First-principles data

orthorhombic Al4BSb2As3 (space group No. 44); SevenNet-0 (machine-learned potential); K_0 71 GPa
MgZnSiO4 (space group I212121); MACE-MPA-0+D3(BJ) (machine-learned potential); K_0 104 GPa
rhombohedral SnSi6C7 (space group No. 160); GFN1-xTB (tight binding); K_0 201 GPa
MgCd2ZnSO3 (space group Pm); GGA-PBE; K_0 77 GPa
In7As6Sb (space group I-4m2); PET-OMAD-S+D3(BJ) (machine-learned potential); K_0 57 GPa
trigonal CdZn5Se3Te3 (space group No. 157); PET-MAD-S 1.6 (machine-learned potential); K_0 50 GPa
monoclinic InY3O6 (space group No. 7); GGA-PBEsol; K_0 157 GPa
HfZr3N4 (space group Pm-3m); GGA-PBEsol; K_0 276 GPa
rhombohedral BiSbSeTe2 (space group No. 160); PBE+D3(BJ); K_0 39 GPa
GaVC2 (space group P63mc); PET-MAD-S 1.6 (machine-learned potential); K_0 172 GPa
monoclinic Zn8Cd2Te5SSe4 (space group No. 6); Stillinger-Weber (force field); K_0 67 GPa
cubic NbPbO3 (space group No. 221); MACE-MPA-0 (machine-learned potential); K_0 176 GPa
orthorhombic Fe2GeSi (space group No. 31); MACE-MPA-0 (machine-learned potential); K_0 137 GPa
Na5CuSb2 (space group R-3m); SevenNet-0 (machine-learned potential); K_0 20 GPa
orthorhombic In5Sb4Bi (space group No. 44); SevenNet-0 (machine-learned potential); K_0 36 GPa
RhCoNiAl3 (space group Immm); PET-OMat-S (machine-learned potential); K_0 170 GPa
tetragonal NiCo2Fe3 (space group No. 123); SevenNet-l3i5 (machine-learned potential); K_0 196 GPa
rhombohedral Ag6Au (space group No. 148); EAM (force field); K_0 105 GPa
rhombohedral Al4Co (space group No. 166); MEAM (force field); K_0 105 GPa
Cd2TeSe (space group P-4m2); GGA-PBE; K_0 40 GPa
orthorhombic ZrHfSi2Se2 (space group No. 74); PET-OMAD-S+D3(BJ) (machine-learned potential); K_0 126 GPa
monoclinic La2Li6C2SeS (space group No. 8); PET-MAD-S 1.6+D3(BJ) (machine-learned potential); K_0 65 GPa
trigonal AlGaInAs3 (space group No. 156); MACE-MPA-0+D3(BJ) (machine-learned potential); K_0 70 GPa
rhombohedral Mg6TeSeO12 (space group No. 148); MACE-MPA-0 (machine-learned potential); K_0 131 GPa